Computed values

At the TASK on r²SCAN geometries level, 3C-SiC (F-43m) containing 1.8×10²¹ cm⁻³ of substitutional Te_Si (3.7% of the Si sublattice) (periodic array of neutral dopants, at the undoped r2SCAN lattice, site symmetry -43m, no spin-orbit coupling) (remark: not checked against measurements; another form is close in energy, and other methods may prefer it) shows an EF relative to the CB edge (undoped host, equal number of excess electrons, jellium countercharge) of 1.148 eV. According to TASK on r²SCAN geometries, Bi-substituted 3C-SiC (F-43m, 0.926% of the C sublattice, dopant concentration 4.5×10²⁰ cm⁻³) (periodic array of neutral dopants, at the undoped r2SCAN lattice, no spin-orbit coupling) (remark: not checked against measurements) has an EF relative to the CB edge (undoped host, equal number of excess electrons, jellium countercharge) of 0.325 eV. At the LAK on r²SCAN geometries level, S-substituted GaAs (F-43m, 3.7% S occupancy on the As site, 8.1×10²⁰ cm⁻³) (periodic array of neutral dopants, at the undoped r2SCAN lattice, no spin-orbit coupling) (remark: not checked against measurements) shows a Fermi level position above the conduction band edge of the undoped host in the rigid-band approximation (RBA) at the same electron count of 0.620 eV and a Fermi-level DOS of the undoped crystal in the rigid-band approximation (RBA) at the same electron density n of 5.5e+21 per eV per cm³. At the TASK on r²SCAN geometries level, P-substituted SiGe (F-43m, 1.56% P occupancy on the Ge site, 3.7×10²⁰ cm⁻³) (ordered alloy, periodic array of neutral dopants, at the undoped r2SCAN lattice, no spin-orbit coupling) (remark: not checked against measurements) shows an EF relative to the CB edge (undoped host, equal number of excess electrons, jellium countercharge) of 0.148 eV. According to r²SCAN, Si (Fd-3m) with Bi on 1.56% of the Si sites (7.7×10²⁰ cm⁻³) (periodic array of neutral dopants, at the undoped r2SCAN lattice, no spin-orbit coupling) (remark: not checked against measurements) has an εF − εc of 0.221 eV. At the r²SCAN level, SiGe (F-43m) with P on 0.926% of the Ge sites (2.2×10²⁰ cm⁻³) (ordered alloy, periodic array of neutral dopants, at the undoped r2SCAN lattice, no spin-orbit coupling) (remark: not checked against measurements) shows an EF relative to the CB edge (undoped host, equal number of excess electrons, jellium countercharge) of 0.105 eV. At the HSE06 on r²SCAN geometries level, S-substituted InAs (F-43m, 3.12% S occupancy on the As site, 5.6×10²⁰ cm⁻³) (periodic array of neutral dopants, at the undoped r2SCAN+rVV10 lattice, no spin-orbit coupling) (remark: not checked against measurements; the sampled k-points may miss some valleys) shows an εF − εc of 1.402 eV. At the r²SCAN level, SiGe (F-43m) with Bi on 0.926% of the Ge sites (2.2×10²⁰ cm⁻³) (ordered alloy, periodic array of neutral dopants, at the undoped r2SCAN lattice, no spin-orbit coupling) (remark: not checked against measurements) shows an εF − εc of 0.104 eV. According to TASK on r²SCAN geometries, Se-substituted InP (F-43m, 3.7% Se occupancy on the P site, 7.3×10²⁰ cm⁻³) (periodic array of neutral dopants, at the undoped r2SCAN+rVV10 lattice, no spin-orbit coupling) (remark: not checked against measurements; the Fermi level is uncertain; the sampled k-points may miss some valleys) has an εF − εc of 0.802 eV. According to r²SCAN, heavily chlorine-doped β-Ga₂O₃ (C2/m) with dopants occupying 2.78% of the oxygen sites (1.6×10²¹ atoms/cm³) (periodic array of neutral dopants, site beside 3 Ga (1 of them tetrahedral), at the undoped r2SCAN lattice, site symmetry m, no spin-orbit coupling) (remark: not checked against measurements) has an εF − εc of 1.354 eV. At the TASK on r²SCAN geometries level, 4H-SiC (P63mc) doped with 7.6×10²⁰ cm⁻³ P (1.56% of the C sublattice) (periodic array of neutral dopants, site beside 4 Si (hexagonal), at the undoped r2SCAN lattice, site symmetry 3m, no spin-orbit coupling) (remark: not checked against measurements; another form is close in energy, and other methods may prefer it) shows an EF relative to the CB edge (undoped host, equal number of excess electrons, jellium countercharge) of 0.337 eV. At the r²SCAN level, tantalum-doped β-Ga₂O₃ (C2/m) at a doping level of 9.5×10²⁰ cm⁻³ (2.5% of the gallium sites) (periodic array of neutral dopants, site beside 6 O, at the undoped r2SCAN lattice, no spin-orbit coupling) (remark: not checked against measurements) shows a Fermi level position above the conduction band edge of the undoped host in the rigid-band approximation (RBA) at the same electron count of 1.043 eV and a Fermi-level DOS of the undoped crystal in the rigid-band approximation (RBA) at the same electron density n of 1.7e+21 per eV per cm³. According to LAK on r²SCAN geometries, Ge:As (Fd-3m, [As] = 2.0×10²⁰ cm⁻³, 0.463% of Ge sites) (periodic array of neutral dopants, at the undoped r2SCAN lattice, no spin-orbit coupling, conduction band edge taken at L) (remark: not checked against measurements) has a Fermi level position above the conduction band edge of the undoped host in the rigid-band approximation (RBA) at the same electron count of 0.194 eV and a Fermi-level DOS of the undoped crystal in the rigid-band approximation (RBA) at the same electron density n of 1.6e+21 per eV per cm³. At the HSE06 on r²SCAN geometries level, 4H-SiC (P63mc) doped with phosphorus to 1.0×10²¹ cm⁻³ (2.08% of the carbon sites) (periodic array of neutral dopants, site beside 4 Si (hexagonal), at the undoped r2SCAN lattice, site symmetry 3m, no spin-orbit coupling) (remark: not checked against measurements; another form is close in energy, and other methods may prefer it) shows an εF − εc of 0.311 eV. At the HSE06 on r²SCAN geometries level, 3C-SiC (F-43m) with Sb on 3.12% of the Si sites (1.5×10²¹ cm⁻³) (periodic array of neutral dopants, at the undoped r2SCAN lattice, no spin-orbit coupling) (remark: not checked against measurements) shows a Fermi level position above the conduction band edge of the undoped host in the rigid-band approximation (RBA) at the same electron count of 0.658 eV and a Fermi-level DOS of the undoped crystal in the rigid-band approximation (RBA) at the same electron density n of 3.9e+21 per eV per cm³. According to LAK on r²SCAN geometries, Se-substituted InAs (F-43m, 3.7% Se occupancy on the As site, 6.6×10²⁰ cm⁻³) (periodic array of neutral dopants, at the undoped r2SCAN+rVV10 lattice, no spin-orbit coupling) (remark: not checked against measurements; the sampled k-points may miss some valleys) has an εF − εc of 1.227 eV.